First-principles data

| crystal | symmetry | case | method | result |
|---|---|---|---|---|
| TiMnIrZn | F-43m | (110) surface, 4.2 Å film | PBEsol+DMFT | largest lasting moment of a d shell in the paramagnet 3.485 μB; largest instantaneous moment of a d shell 3.632 μB |
| Ta4VN5 | P-6m2 | - | PBEsol+DMFT | largest lasting moment of a d shell in the paramagnet 0.000 μB; largest instantaneous moment of a d shell 1.685 μB |
| Co₅NiPt₂ | Amm2, no. 38 | - | PBEsol+DMFT | largest lasting moment of a d shell in the paramagnet 1.183 μB; largest instantaneous moment of a d shell 1.755 μB; mass enhancement of the quasiparticles 2.862 |
| A15 niobium-germanium | - | Mg_Nb defect, 16.7% Mg | PBEsol+DMFT | largest lasting moment of a d shell in the paramagnet 0.127 μB; largest instantaneous moment of a d shell 1.775 μB |
| Ta₃NiS₆ | P6₃22, no. 182 | - | PBEsol+DMFT | largest lasting moment of a d shell in the paramagnet 0.591 μB; largest instantaneous moment of a d shell 1.101 μB |
| TaMoN₂ | P3̄m1, no. 164 | - | PBEsol+DMFT | largest lasting moment of a d shell in the paramagnet 0.111 μB; largest instantaneous moment of a d shell 1.665 μB; mass enhancement of the quasiparticles 1.065 |
| B2 CoGa | Pm3̄m, no. 221 | Ca_Ga defect, 12.5% Ca | PBEsol+DMFT | largest lasting moment of a d shell in the paramagnet 0.154 μB; largest instantaneous moment of a d shell 1.369 μB |
| FeAu2Ag6 | P-1 | - | PBEsol+DMFT | largest lasting moment of a d shell in the paramagnet 2.760 μB; largest instantaneous moment of a d shell 2.846 μB |
| MnCo2Ga4 | P4/mmm | - | PBEsol+DMFT | largest lasting moment of a d shell in the paramagnet 2.281 μB; largest instantaneous moment of a d shell 2.796 μB |
| Hf4Ir3RhCo4Ga4 | P-43m | - | PBEsol+DMFT | largest lasting moment of a d shell in the paramagnet 0.710 μB; largest instantaneous moment of a d shell 1.509 μB; mass enhancement of the quasiparticles 2.067 |
| Rh₂Ni₃ | - | slab model of the (0001) surface, about 10 Å thick ({111} on the underlying cubic axes), with Co for the outermost Ni | PBEsol+DMFT | largest lasting moment of a d shell in the paramagnet 1.369 μB; largest instantaneous moment of a d shell 1.830 μB; mass enhancement of the quasiparticles 3.140 |
| Fe13Ge3 | Pm-3m | As substituting for Ge, 1 in 6 | PBEsol+DMFT | largest lasting moment of a d shell in the paramagnet 2.425 μB; largest instantaneous moment of a d shell 2.652 μB |
| Ru₂Co₂CuAl₅ | P4/mmm, no. 123 | - | PBEsol+DMFT | largest lasting moment of a d shell in the paramagnet 0.146 μB; largest instantaneous moment of a d shell 1.346 μB; mass enhancement of the quasiparticles 1.205 |
| Fe₂Ir₃Zn(110) | P4/mmm, no. 123 | 3.8 Å film | PBEsol+DMFT | largest lasting moment of a d shell in the paramagnet 2.222 μB; largest instantaneous moment of a d shell 2.608 μB |
| Ru2IrSi3 | P4/mmm | (101) surface, 5.6 Å film | PBEsol+DMFT | largest lasting moment of a d shell in the paramagnet 0.126 μB; largest instantaneous moment of a d shell 1.425 μB; mass enhancement of the quasiparticles 1.095 |
| vanadium diselenide (VSe₂) | Cmce, no. 64 | - | PBEsol+DMFT | largest lasting moment of a d shell in the paramagnet 0.650 μB; largest instantaneous moment of a d shell 1.889 μB; mass enhancement of the quasiparticles 1.693 |